Simulation summary

| Compound | Space group | Case | measured | Functional | Remark | Result |
|---|---|---|---|---|---|---|
| hexagonal Lu2Ni12P7 | P-6, hexagonal | (0001) biaxial strain, ε = +3% | - | PBEsol | - | DOS near EF (about ±0.4 eV) 0.552 states/eV per atom; E(ε) − E(0) 18.83 meV atom⁻¹; half-trace of the in-plane stress tensor (compression negative) 7.633 GPa |
| monoclinic Mo2Pt4NiSi5 | Pm, monoclinic | uniaxially strained by +2% along [001] | - | r2SCAN+rVV10 | - | DOS near EF (about ±0.4 eV) 0.422 states/eV per atom |
| cubic Hf3NbO8 | Pm-3m, cubic | - | - | LDA | doubtful | DOS near EF (about ±0.4 eV) 0.325 states/eV per atom |
| rhombohedral B13C2 | - | (10-10) biaxial strain, ε = -0.75% | - | r2SCAN | - | DOS near EF (about ±0.4 eV) 0.194 states/eV per atom; E(ε) − E(0) 1.526 meV atom⁻¹; half-trace of the in-plane stress tensor (compression negative) -4.180 GPa |
| tetragonal MnFe2CoNi8 | P4mm, tetragonal | - | - | WC | - | DOS near EF (about ±0.4 eV) 0.840 states/eV per atom; near-EF spin polarization -39.67 %; maximum site-projected spin moment 3.212 Bohr magnetons |
| monoclinic MgPdTe4 | P2_1/c, monoclinic | lattice fixed to that of MgNiTe4 | - | PBEsol | - | DOS near EF (about ±0.4 eV) 0.497 states/eV per atom |
| orthorhombic Cd3Sn5O8 | Fmm2, orthorhombic | - | - | LAK | - | DOS near EF (about ±0.4 eV) 0.120 states/eV per atom |
| tetragonal Mn3Pt | P-4m2, tetragonal | - | Mn3Pt (Cu3Au type, Pm-3m): ordered moment = 3 μB (for Mn, 77 K, atomically ordered) | r2SCAN | - | DOS near EF (about ±0.4 eV) 0.620 states/eV per atom; maximum site-projected spin moment 3.493 Bohr magnetons |
| orthorhombic Tl4AgInH8 | Cmmm, orthorhombic | - | - | RPBE | - | DOS near EF (about ±0.4 eV) 0.209 states/eV per atom |
| monoclinic GeBiSbTe4 | C2/m, monoclinic | - | - | RPBE | doubtful: the average over energy may be far from the value at the Fermi level itself, and can even change the other way | DOS near EF (about ±0.4 eV) 0.428 states/eV per atom |
| cubic Sn3Sb4 | Fd-3m, cubic | at 3 gigapascals | - | LDA | - | DOS near EF (about ±0.4 eV) 0.628 states/eV per atom |
| trigonal SbAlPAs | P3m1, trigonal | - | - | PBE+D3(BJ) | - | DOS near EF (about ±0.4 eV) 0.304 states/eV per atom |
| rhombohedral Co3Zn2 | R-3m, rhombohedral | magnetic ordering: ferromagnetic | - | LDA | - | DOS near EF (about ±0.4 eV) 1.043 states/eV per atom; near-EF spin polarization -48.38 %; maximum site-projected spin moment 1.472 Bohr magnetons |
| orthorhombic IrIn2 | Fddd, orthorhombic | (010) biaxial strain, ε = -1.6% | - | PBE | - | DOS near EF (about ±0.4 eV) 0.529 states/eV per atom; E(ε) − E(0) 6.483 meV atom⁻¹; half-trace of the in-plane stress tensor (compression negative) -3.175 GPa |
| orthorhombic PtNi3Ge4 | Pmc2_1, orthorhombic | - | - | PBE | - | DOS near EF (about ±0.4 eV) 0.294 states/eV per atom |
| MnFe2 | C2/m | -1.6% biaxial strain in the (010) plane | - | PBEsol | - | DOS near EF (about ±0.4 eV) 1.189 states/eV per atom; maximum site-projected spin moment 1.318 Bohr magnetons; half-trace of the in-plane stress tensor (compression negative) -5.822 GPa |
| orthorhombic EuSi6 | Cmcm, orthorhombic | - | - | LDA | - | DOS near EF (about ±0.4 eV) 0.556 states/eV per atom; near-EF spin polarization 47.81 %; maximum site-projected spin moment 6.551 Bohr magnetons |
| monoclinic HfTaTiVSi8 | Cm, monoclinic | +2% strain along the [010] axis, no transverse cell relaxation | - | PBE | - | DOS near EF (about ±0.4 eV) 0.466 states/eV per atom |
| hexagonal ordered Ba0.5Sr0.5Au5 | P6/mmm, hexagonal | uniaxially strained by -1.6% along [0001] | - | PBEsol+D3(BJ) | - | DOS near EF (about ±0.4 eV) 0.388 states/eV per atom |
| orthorhombic MoReS2Te2 | Imm2, orthorhombic | (001) biaxial strain, ε = +3% | - | PBE | - | DOS near EF (about ±0.4 eV) 0.412 states/eV per atom; E(ε) − E(0) 7.346 meV atom⁻¹; half-trace of the in-plane stress tensor (compression negative) 1.459 GPa |
| trigonal Pt3Ni4Ge3Si | P3m1, trigonal | - | - | r2SCAN+rVV10 | - | DOS near EF (about ±0.4 eV) 0.414 states/eV per atom |
| hexagonal Na2V3S6Te | P-62m, hexagonal | shear strain of +1.12% between the [0001] and [1-100] directions | - | r2SCAN | - | DOS near EF (about ±0.4 eV) 0.417 states/eV per atom; E(ε) − E(0) 0.073 meV atom⁻¹; shear component of the stress tensor 0.110 GPa |
| Pt4GeSi3 | P21/m | at 10 GPa | - | PBE | - | DOS near EF (about ±0.4 eV) 0.167 states/eV per atom |
| Ag9InSnSb | P4mm | +0.8% uniaxial strain along [110] | - | PBE | - | DOS near EF (about ±0.4 eV) 0.314 states/eV per atom; E(ε) − E(0) 0.273 meV atom⁻¹; uniaxial tensile stress (negative in compression) 0.589 GPa |